We ran HSE06 on BeZnSnPbP4 (I-4) and found that its calculated smallest direct gap is 1.068 eV and its hole mass (harmonic mean over directions) is 0.191 m_e.

We ran HSE06 on vacancy-ordered double perovskite rubidium hexabromoplatinate and found that its calculated smallest direct gap is 2.420 eV.

We ran B1WC on LuScCu2O2S2 (P4mm) and found that its calculated smallest direct gap is 2.504 eV.

When CaB2SiO6 (R-3) is calculated with RS-DDH, the calculated smallest direct gap is 9.525 eV.